Simulation summary

When wurtzite Al0.67Sc0.33N alloyed with Ca and Hf at 8.33% and 8.33% of the cation sites, respectively (σ = 0, Al24Sc16Hf4Ca4N48 SQS (one configuration), homogeneous P reversal, wurtzite → h-BN-like → inverted wurtzite) is calculated with r²SCAN+rVV10 (remark: this method missed its lab check; real films switch at far lower fields), the ideal coercive field from the steepest point of the switching energy profile, forward is 8.1 MV/cm and the homogeneous-switching coercive field from the path's steepest slope, backward is 6.7 MV/cm.
When substitutional W on the Ga site plus added H near the a-SiO2/a-InGaZnO4 heterointerface (interface model 2) (a-InGaZnO4 side of interface 1, d = 1.8 Å) is calculated with TASK (remark: one site in one model; one charge is only metastable; the glass itself may hold the carrier; the passivant doesn't stay bonded at the defect; includes a wider rearrangement of the stack; an unsure charge correction; not checked against measurements), the thermodynamic charge-state transition energy (+4/+3) measured from the valence band top of amorphous InGaZnO4 is 2.54 eV and the thermodynamic charge-state transition energy (+2/+1) measured from the valence band top of amorphous InGaZnO4 is 2.56 eV.
When the etch reaction CdF2(s) + 2 Hacac(g) → Cd(acac)2(g) + 2 HF(g) of bulk CdF2 (Fm-3m) is calculated with r²SCAN+rVV10, the overall reaction energy per removed atom is 2.49 eV.
When a-ZrO2/a-SiO2 interface with a nearby oxygen vacancy (in a-ZrO2 4.7 Å from interface 2, at a site bound to 2 Zr, Fermi energy at the a-ZrO2 valence-band edge, against the isolated O2 molecule) is calculated with HISS (remark: one site in one model; includes a wider rearrangement of the stack; not converged with the cell's size; an unsure charge correction; a lower structure may be missing; not checked against measurements), the E_f (q = +2) is -3.26 eV.
When an antipolar Pbca ZrO2 (100) slab in vacuum (6 cation layers) (indices referred to a 10.1 × 5.3 × 5.1 Å cell, 1 O adsorbed as peroxide per 27 Å² surface cell on each side) is calculated with one-shot HSE06 on r²SCAN+rVV10 orbitals and geometries (remark: not checked against measurements; the bare film is only metastable), the ΔE per O added as peroxide (from bare film + O2, ΔE < 0 favourable) is 0.277 eV and the shift in bulk-based ionization potential from the bare-slab value (averaged over both surfaces) is 0.05 eV.
When the band of the Al-C stretch of CH3 bonded to Al (mixed with the skeletal bend at Al bonded to two C and two O; rock of CH3 bonded to Al; one mode per cell) at the reacting site after the step O-H* + AlMe3 → O-AlMe2* + CH4 on hydroxylated monoclinic HfO2(-111), with 2.3 terminal OH and 2.3 bridging OH per nm² (1.3 nm² cell) is calculated with rev-vdW-DF2 (remark: such values missed their lab check in r2SCAN+rVV10; the product may have lower forms), the harmonic vibrational frequency is 657 cm-1.
When an ordinary Si-Si bond near the interface between SiO2 and Si(001) (model 2) (1.9 Å into the Si from interface 1, total charge 0, reaction: Si-Si + HF → Si-F + H-Si) is calculated with HSE06 hybrid DFT (remark: one path at one site in one model; an end point may not be fully relaxed; not checked against measurements), the activation energy for the reverse reaction, Ea,r is 2.47 eV.
When Sb on 1L 1T-PtS2 (one adsorbed atom) is calculated with transition-state theory on PBEsol (remark: the same calculation in r2SCAN+rVV10 missed its lab check on barriers; functionals disagree on its spin; the prefactor is assumed, and may be tenfold off; only a scale, as the barrier is under 3 kT), the rate constant k_hop(100 °C) per path, easiest direction is 4.9e+11 s⁻¹, the rate constant k_hop(250 °C) per path, easiest direction is 1.5e+12 s⁻¹ and the rate constant k_hop(400 °C) per path, easiest direction is 3e+12 s⁻¹.
We ran ωB97M-V/C-PCM//B3LYP-D4 on the cleavage by aqueous H3PO4 of the Sn–N bond in a SnF3-NHSn(OH)3 cluster modeling the oxidized surface of tin nitride (plus 3 explicit H2O, etchant conc. 1 M, route beginning with attachment of the incoming group to the metal) (remark: this method missed its lab check; the metal has fewer neighbors than in many solids, so may react far more easily than its film; the metal may hold too few waters; ωB97M-V's barriers on metals are below measured ones; forms with a further bridge, which can be much lower, were left out) and found that its largest free energy barrier at 25 °C measured from the reactants or any preceding minimum is 80.8 kJ/mol and its log10 of the pseudo-first-order Eyring rate constant per bond in s⁻¹ at 25 °C and 1 mol/L etchant is -1.4.
When the reaction AlHCl2* → AlCl2* + H* on Co(0001) is calculated with harmonic transition-state theory on optB88-vdW//rev-vdW-DF2 (remark: the same calculation in rev-vdW-DF2 missed its lab check on barriers; no saddle, as the path falls straight to the products), the log₁₀(k_−1/s⁻¹), reverse step, per site with θ = 1 for each reacting adsorbate, T = 300 °C is 7.4 and the log₁₀ of the surface reaction probability per collision from the gas phase at 300 °C is 0.0.
We ran HSE06 hybrid DFT on a lanthanum–zirconium defect pair (La_Al–Zr_Al) in corundum (Al2O3) (charge -1, spin 1, about C1 symmetry, nucleus: O with 2 Al at 1.73 to 1.82 Å, 1 Zr at 2.09 Å and 1 La at 2.40 Å, 2.09 Å from the atom with the most spin) and found that its ¹⁷O HFC principal value Aii (lowest in magnitude) is 0.56 MHz, its ¹⁷O principal hyperfine coupling constant (middle by magnitude) is 3.29 MHz, its principal component of A(¹⁷O) with the largest absolute value is 6.26 MHz and its core correction A1c to the ¹⁷O Fermi-contact hyperfine coupling is 0.76 MHz.
We ran LAK on r²SCAN geometries on an O atom (bonded to 1 In and 2 Ga; 2.98 Å from the defect) at an O vacancy with one H 3.7 Å away (charge -1; as H on metal; the missing O was bonded to 1 In, 1 Ga and 2 Zn; the metals nearest to the vacant site are Ga at 1.2 Å, Ga at 1.7 Å, Ga at 2.8 Å, Zn at 3.0 Å and In at 3.3 Å) in a-InGaZnO4 model prepared by cooling at 3 K/ps (remark: such values missed their lab check; a learned potential made the glass; it may ionize in a larger cell; metals trap two of the electrons, and in HSE06 such forms are almost never as stable as charge +1) and found that its oxygen-17 quadrupolar coupling C_Q is 3.76 MHz.
We ran rev-vdW-DF2 with HSE06 band edges on interstitial gold (Au_i) in cubic Sc2O3 (μi = μi(pure element) for every species) (remark: a lower state may be missing; not checked against measurements) and found that its formation energy for EF in the middle of the band gap is 5.52 eV and its most stable charge state with the Fermi level at midgap is 1 e.
When a free-standing 3.02 nm thick (0001) film of MoP (P-6m2) (19 atomic layers, both faces Mo-terminated, with 5.5 H atoms/nm² adsorbed in an ordered layer on the top face, 300 K, current along [1-100]) is calculated with PBEsol + non-self-consistent spin-orbit coupling on rescaled r²SCAN geometries (remark: not checked against measurements), the ballistic conductance per width G/W at -0.2 eV relative to the Fermi level is 22.5 G₀/nm, the ballistic conductance per width G/W at -0.1 eV relative to the Fermi level is 22.5 G₀/nm, the ballistic conductance per width G/W at +0.1 eV relative to the Fermi level is 21.7 G₀/nm and the ballistic conductance per width G/W at +0.2 eV relative to the Fermi level is 20.8 G₀/nm.
We ran ωB97X-D3(BJ) on the formation of Ga(GeH2CH3)(CH3)2 from Ga(CH3)3 and GeH2 via gas-phase insertion and found that its gallium–carbon distance across the broken bond in the product is 3.67 angstrom, its Mayer bond order (MBO) of the cleaved Ga–C bond in the product is 0.00, its distance between the newly bonded Ga and Ge atoms in the product is 2.43 angstrom, its Ga-Ge Mayer BO (bond formed, product) is 0.90, its distance between the newly bonded Ge and C atoms in the product is 1.96 angstrom and its Ge-C Mayer BO (bond formed, product) is 1.07.
When RuO4 adsorbed on α-cristobalite SiO2(101) with 4.9 F per nm² (coverage 0.61 per nm², intact) is calculated with HSE06-D3//r²SCAN+rVV10 (remark: not checked against measurements), the adsorption energy E_ads (negative = exothermic) is -0.39 eV.
We ran r²SCAN+rVV10 on rev-vdW-DF2 geometries on an ordered monolayer of the alkyne C14H26 (R-C≡CH → RCC* + ½ H2, R = dodecyl) on adsorbate-free Pt(111) surface (4.28 molecules/nm², 2 per cell) (remark: this kind of calculation missed its lab check; such changes were mostly too negative) and found that its ΔWF upon coating is -2.50 eV.
When the etch step (*N)2(*NH)SiF + HF(g) → (*N)2SiF2···*NH2 (HF adding across the Si-N back bond (to *NH)) on β-Si3N4(0001) with 6.0 OH and 6.0 NH per nm² (1.50 nm² cell) is calculated with transition-state theory on HSE06-D3(BJ)//r²SCAN+rVV10 with a CCSD(T) cluster correction (remark: r2SCAN+rVV10 missed its lab check on barriers; the surface is metastable, as it has a lower form), the log10 of the forward rate constant (s⁻¹) at 25 °C, starting from the adsorbed reactant is -13.6, the log10 of the forward rate constant (s⁻¹) at 250 °C, starting from the adsorbed reactant is -2.5 and the log10 of the forward rate constant (s⁻¹) at 600 °C, starting from the adsorbed reactant is 3.4.
We ran r²SCAN with HSE06 band edges on phosphorus-site hydrogen (H_P) in ordered Ga0.25Al0.75P (P-43m) (ordered alloy) and found that its maximum stable charge state is 2 e.
When a scandium–fluorine defect pair (Sc_Si–F_i) in 4H-SiC (P6_3mc) (4H polytype, charge +1, spin 1/2, on the quasi-cubic site of Si, about Cs symmetry, nucleus: Si with 4 C at 1.87 to 1.89 Å, 1.87 Å from the atom with the most spin, mean of 2 alike) is calculated with r²SCAN on HSE06 geometries, the integrated spin magnetization in the atom's Voronoi volume is -0.003 electrons.
When an In atom (bonded to 5 O; 3.99 Å from the defect) at an O vacancy with one H 3.3 Å away (charge -1; as H on metal; the missing O was bonded to 3 In; the metals nearest to the vacant site are In at 1.4 Å, In at 1.9 Å, In at 2.3 Å, In at 3.1 Å and In at 3.8 Å) in In2O3 with an amorphous structure is calculated with LAK on r²SCAN geometries (remark: such values missed their lab check, which had only other elements; a learned potential made the glass; metals trap two of the electrons, and in HSE06 such forms are almost never as stable as charge +1), the ¹¹⁵In quadrupolar coupling constant C_Q is 311 MHz.
When gaseous MgPhCl⁺ (doublet, rearranged, cation of: chloro(phenyl)magnesium) is calculated with ωB97X-D3(BJ), the smallest Mg–C separation is 2.433 angstrom and the Mg–Cl separation is 2.134 angstrom.
We ran r2SCAN meta-GGA on Hf on Ti's site in Ti5Si3 (P63/mcm) (the lowest of the inequivalent sites) (remark: not checked against measurements) and found that its dissolution energy of Hf with elemental bulk Hf and Ti as reference states is -0.08 eV.
When CH3O on Mo(321) at an initial Cp coverage of 2.4 nm⁻² (cell cross-section 1.67 nm^2) is calculated with rev-vdW-DF2 (remark: the layer has a lower arrangement that the search missed), the total net Bader charge summed over the adsorbate atoms is -0.63 e, the work-function difference between the surface with and without the adsorbate is -0.04 eV and the highest adsorbate normal-mode frequency (harmonic approximation) is 2963 cm-1.